First-principles data

Crystal	Method	Result
Fm-3m CoSi2(111) on I4/mcm TiSb2(101)	r2SCAN+rVV10	work of separation W_sep 1.95 J m⁻²; closest atomic contact across the interface 2.53 angstrom; Φ(CoSi₂) − Φ(TiSb₂) 0.862 eV
SrCuAs(101̄0) grown on PrOI(001)	r2SCAN+rVV10	work of separation W_sep 0.373 J m⁻²; closest atomic contact across the interface 2.79 angstrom; interface dipole barrier 0.585 eV
SrS(100) grown on cubic CsPbBr₃(100)	r2SCAN+rVV10	work of separation W_sep 0.666 J m⁻²; closest atomic contact across the interface 2.88 angstrom; interface dipole barrier -1.06 eV
ZrNi₃(101̄0) grown on hexagonal La(0001)	r2SCAN+rVV10	work of separation W_sep 3.28 J m⁻²; closest atomic contact across the interface 2.51 angstrom; Φ(ZrNi₃) − Φ(La) 1.52 eV
NiTe₂(0001) grown on SrPd₂(111)	r2SCAN+rVV10	work of separation W_sep 1.54 J m⁻²; closest atomic contact across the interface 2.50 angstrom; Φ(NiTe₂) − Φ(SrPd₂) 1.77 eV